Simulation summary

| Compound | System | Theory | Remark | Result |
|---|---|---|---|---|
| (111) surface of germanium with one H atop every top-layer Ge atom | etch step (*Ge)SiH3 + H(g) → *Ge• + SiH4(g) (H• breaking the last Si-Ge back bond, from the Si side), 1.25 nm² supercell | rev-vdW-DF2//r²SCAN+rVV10 | not checked against measurements | energy of the separated products relative to the separated reactants -1.34 eV; E(adsorbed products) − E(separated reactants) -1.52 eV; E_des of the gaseous product 0.18 eV |
| reaction Rh(MeCp)(chd)* + O* → Rh(MeCp)* + cyclo[CH(O)CH2CH2CHCHCH]* on Rh(111) | chd: 1,3-cyclohexadiene | RPBE//rev-vdW-DF2 | this method puts whole depositions too far uphill | ΔE of reaction with adsorbates at infinite separation -1.27 eV |
| the reaction Al(CH3)3* + RuCl2(CO)3* → Al(CH3)3Cl* + RuCl(CO)3* on Al/Ru-terminated RuAl(110) | - | optB88-vdW//rev-vdW-DF2 | this method puts whole depositions too far uphill | ΔE of reaction with adsorbates at infinite separation 0.09 eV |
| amorphous TeO2 | reaction Te-O + H2O → Te-OH + H-O of one molecule with one Te-O bond, at one 1.86 Å bond picked as typical, with the attacked Te bonded to 4 O, and the leaving O to 2 Te at an angle of 156° to the bond | r²SCAN on r²SCAN+rVV10 geometries | the same calculation in r2SCAN+rVV10 missed its lab check on reaction energies; a learned potential made the glass | energy of the product minus that of the free molecule plus the empty glass 0.43 eV |
| reaction Hf(CH3)(NH3)Cp2* → Hf(CH3)(NH2)Cp2* + H* on Hf/N-terminated HfN(100) | - | rev-vdW-DF2 | this method puts whole depositions too far uphill | ΔE of reaction with adsorbates at infinite separation -2.11 eV |
| splitting of chemisorbed AlH3Cl into adsorbed AlH3 and a chlorine adatom on Al-terminated Ni2Al3(10-11) | - | r²SCAN+rVV10//rev-vdW-DF2 | this method puts whole depositions too far uphill | ΔE of reaction with adsorbates at infinite separation -0.12 eV |
| reaction IrO(Cp)* → Ir(Cp)* + O* on Ir(100) | - | r²SCAN+rVV10//rev-vdW-DF2 | this method puts whole depositions too far uphill; an adsorbate's ring lies on the surface, and has nearly left its metal | ΔE of reaction with adsorbates at infinite separation -0.39 eV |
| the reaction Al(CH3)ClF* → AlClF* + CH3* on Al-terminated D023-ZrAl3(110) | - | r²SCAN+rVV10//rev-vdW-DF2 | this method puts whole depositions too far uphill | ΔE of reaction with adsorbates at infinite separation 0.47 eV |
| SiF2CH3(ads) → SiFCH3(ads) + F(ads) on tetragonal MoSi2(110) (Mo/Si termination) | - | RPBE//rev-vdW-DF2 | not checked against measurements | ΔE of reaction with adsorbates at infinite separation 0.60 eV |
| F-doped silicon oxide (SiOF) with 7 at.% F (amorphous Si36F8O68 model) | reaction Si-F + H2S → Si-SH + HF of one molecule with one Si-F bond, at one 1.58 Å bond picked for a low transition state and for a low product, with the attacked Si bonded to 1 F and 3 O, and the leaving F to 1 Si | r²SCAN on r²SCAN+rVV10 geometries | the same calculation in r2SCAN+rVV10 missed its lab check on reaction energies; the glass is a bond-switching model | reaction energy (relative to the gas-phase molecule and pristine glass, by-product in the gas phase, negative if exothermic) 0.94 eV |
| AlH(CH3)2* → AlH(CH3)* + CH3* on Ta-precovered, Al-terminated Al3Ta(110) (17.9 Ta/nm²) | supercell area of 1.4 nm² | r²SCAN+rVV10//rev-vdW-DF2 | this method puts whole depositions too far uphill; it may split as it lands; an adsorbed state may be short-lived | ΔE of reaction with adsorbates at infinite separation -0.67 eV |
| surface reaction CHCCHCHCHO* + O* ⟶ CHCCHCHCO* + OH* on the Pt(111) slab | - | optB88-vdW//rev-vdW-DF2 | not checked against measurements | ΔE of reaction with adsorbates at infinite separation -0.66 eV |